formula; system; functional; remark; result
alpha-Al2O3; Ge substitutional on Al neighboring a Zn substitutional on Al, global-minimum configuration found for each charge state; DD-r²SCAN; "the supercell may bias an open shell's anisotropy; not checked against measurements"; "dE_f/dε_∥ ((001) biaxial strain, tension positive, charge state +1, E_F = E_VBM) -67 meV/%; minimum ∂E_form/∂ε over orientations, uniaxial tension along [100] with lateral relaxation, charge state +1, Fermi level at E_v -50 meV/%; strain coefficient of the formation energy (tension positive) for uniaxial loading along [100] with free lateral relaxation, most positive over orientations, charge +1, Fermi level at E_V -1 meV/%"
fully OH-capped 4H-SiC(0001) surface, one OH per topmost Si; ordered monolayer of the silanetriol C4H12O3Si (O-H* + R-Si(OH)3 → O-Si(OH)2R* + H2O, R = butyl); r²SCAN+rVV10 on rev-vdW-DF2 geometries; "not checked against measurements; on the hexagonally stacked one of this polytype's two terraces; the silanes aren't cross-linked; a small difference, which magnifies errors"; "reaction energy per additional molecule as coverage goes from 3.49 to 4.07 nm⁻² (negative if favourable) -0.6 eV; reaction energy per additional molecule as coverage goes from 4.07 to 4.88 nm⁻² (negative if favourable) 2.5 eV"
gas-phase NH3 oxidative addition at the iridium center of [Ir(acac)(CO)2] affording [IrH(acac)(NH2)(CO)2]; acac: acetylacetonate; PBE0-D3(BJ)//ωB97X-D3(BJ); the same calculation in ωB97M-V missed its lab check on transition metals' reaction enthalpies; molar reaction enthalpy Δ_rH at T = 298 K 59.5 kJ/mol
amorphous 1:1:2 indium-gallium-zinc oxide; "O atom (bonded to 1 Ga and 2 Zn; 3.71 Å from the defect) at an O vacancy with one H 4.3 Å away (charge -1; as H on metal; the missing O was bonded to 2 In and 2 Zn; the metals nearest to the vacant site are In at 1.7 Å, Zn at 1.9 Å, Zn at 2.0 Å, Zn at 2.6 Å and Zn at 3.3 Å)"; LAK on r²SCAN geometries; "such values missed their lab check; a learned potential made the glass; it may ionize in a larger cell; metals trap two of the electrons, and in HSE06 such forms are almost never as stable as charge +1; includes a lasting rearrangement of the glass"; electric quadrupole coupling constant C_Q of the O-17 nucleus 4.01 MHz
first intermediate in the aqueous cleavage of the Si-C bond of Si(OH)2F-CH3 (a cluster model of a low-k organosilicate) by NH2O⁻; "3 further explicit waters, etchant at 1 mol/L, associative path; at this point: adduct"; ωB97M-V/SMD//B3LYP-D4; -; "Si-C WBO (bond to leaving group) 0.75; IAO partial charge of the central Si 1.81 e; IAO-derived partial atomic charge on the C being displaced -0.93 e"
Si–O bond cleavage in SiH(OSiH3)2–OSiH3 (HSQ cluster model) by HF2⁻ in aqueous solution; plus 3 explicit H2O, etchant conc. 1 M, proceeding associatively on a path other than the lowest found; ωB97M-V/SMD//B3LYP-D4; "this method missed its lab check; rough, as a constrained structure stands in for a saddle"; activation free energy at 25 °C (largest rise from the reactants or any earlier minimum) 53.1 kJ/mol
amorphous 3:1:1 indium-gallium-zinc oxide; metal with a share of the trapped electrons at an O vacancy (charge 0); DFT (r2SCAN); "such values missed their lab check; a learned potential made the glass; some sites may ionize in a larger cell; some sites include a lasting rearrangement of the glass"; "arithmetic mean of the unsigned ⁷¹Ga quadrupole couplings C_Q (eQV_zz/h) at 11 such gallium sites 16.4 MHz; smallest absolute ⁷¹Ga NQCC (C_Q) across 11 sites where that atom is Ga 9.6 MHz; max abs(C_Q) of ⁷¹Ga for 11 sites with Ga as that atom 27.6 MHz; 1σ dispersion of the absolute quadrupole coupling constant C_Q of gallium-71 over 11 sites occupied by gallium 5.2 MHz; average magnitude of ⁷¹Ga C_Q in GaO_3 environments (7 sites) 14.3 MHz; average magnitude of ⁷¹Ga C_Q in GaO_4 environments (4 sites) 20.0 MHz"
α-quartz SiO2; B substitutional on Si neighboring an interstitial Na atom, charge -1, spin 1/2, about C1 symmetry, nucleus: O with 2 Si at 1.60 to 1.75 Å and 1 Na at 2.23 Å, 1.75 Å from the atom with the most spin; r²SCAN on HSE06 geometries; this charge is never the stable one; "¹⁷O quadrupole coupling constant -4.51 MHz; spin density integrated over the atom's Voronoi cell 0.127 electrons"
a shorted capacitor of polar (Pca21) Hf0.5Zr0.5O2 (001) between Ta-ended TaN(111) electrodes; 8 cation planes thick, ordered alloy, rock-salt TaN strained to fit the film, abrupt single-domain model, polarization counted from cubic fluorite, with 1/2 H added for each outermost cation at its top interface, polarized toward the top interface; LDA on r²SCAN+rVV10 geometries; "not checked against measurements; an electrode reconstructed"; out-of-plane electric field in the film (negative when opposite to the polarization) 0.2 MV/cm
polar orthorhombic (Pca21) ZrO2 with Ca on 6.25% of the cation sites and compensating vacancies on 3.12% of the O sites; biaxially strained (0%) (001) film, single Zr30Ca2O62 SQS, coherent polarization reversal, O-crossing path through Pbcm (cation planes traversed); DFT (r2SCAN); "the same calculation in r2SCAN+rVV10 missed its lab check; the polar phase is strongly distorted; real films switch at far lower fields"; "intrinsic coercive field for forward switching, from the steepest slope of the energy path 16.3 MV/cm; E_c,int from the path's maximum slope, backward direction 19.9 MV/cm"
a-InZnO (In:Zn = 1:1); "O atom (bonded to 2 In and 1 Zn; to 3 In and 1 Zn without the defect; 3.95 Å from the defect) at an O vacancy with one H 2.0 Å away (charge -1; as H on metal; the missing O was bonded to 3 In and 1 Zn; the metals nearest to the vacant site are Zn at 1.5 Å, In at 2.0 Å, In at 2.3 Å, In at 2.8 Å and In at 3.0 Å)"; DFT (r2SCAN); "not checked against measurements; a learned potential made the glass; it may ionize in a larger cell; metals trap two of the electrons, and in HSE06 such forms are almost never as stable as charge +1; without the cell's charged background, about 0.2 eV higher per unit of positive charge; with the core hole its sign may differ"; "initial-state O 1s core-level shift (CLS) from the mean O binding energy in the defect-free film -0.26 eV; ΔE_B(O 1s, initial state) with respect to the same site in the defect-free cell -0.46 eV"
amorphous 2:1:2 indium-gallium-zinc oxide; "O atom (bonded to 1 In, 1 Ga and 1 Zn; 2.91 Å from the defect) at interstitial H (charge -1; as H on metal; nearest metals Ga at 1.7 Å, In at 1.8 Å, Zn at 3.0 Å, In at 3.0 Å and Zn at 3.1 Å)"; DFT (r2SCAN); "such values missed their lab check; a learned potential made the glass; usually not the lowest form at this charge; includes a lasting rearrangement of the glass"; "electric quadrupole coupling constant C_Q of the O-17 nucleus 5.61 MHz; quadrupolar asymmetry parameter η_Q 0.09"
surface-fluorinated bixbyite In2O3(111) (F coverage: 3.4 atoms/nm²); reaction In(tfac)3* → In vacancy + In(tfac)3(g) (tfac = trifluoroacetylacetonate) at a top In atom (originally bonded to 3 O and 3 F), in-plane supercell area: 1.78 nm2; r²SCAN+rVV10; "not checked against measurements; a state may be metastable"; etch product desorption energy 3.07 eV
Si-on-C substitution near the interface of a nitrided SiO2 layer on 4H-SiC(11-20); in 4H-SiC, 3.8 Å from interface 2, site coordinated by 4 Si; DFT (r2SCAN); "one site in one model; shallow levels aren't counted"; "thermodynamically stable charge state with E_F at the 4H-SiC valence band maximum 1 e; equilibrium charge state at E_F = E_C in 4H-SiC 0.00 e"
amorphous 2:3:1 indium-gallium-zinc oxide; "O atom (bonded to 1 In, 2 Ga and 1 Zn; to 1 In, 1 Ga and 1 Zn without the defect; 3.30 Å from the defect) at interstitial H (charge +1; as a hydroxyl; nearest metals Ga at 2.6 Å, Ga at 2.6 Å, In at 2.7 Å, Zn at 2.8 Å and Ga at 2.8 Å)"; LAK on r²SCAN geometries; "such values missed their lab check; a learned potential made the glass; includes a lasting rearrangement of the glass"; electric quadrupole coupling constant C_Q of the O-17 nucleus -2.52 MHz
CH3O on EtCp-precovered Rh(111) (1.9 EtCp/nm²); periodic surface cell of 1.57 square nanometres; optB88-vdW//rev-vdW-DF2; "the same calculation in rev-vdW-DF2 missed its lab check on clean surfaces; the clean surface's cell may differ in width"; coverage-induced change in adsorption energy from the clean surface (positive if weaker) 0.12 eV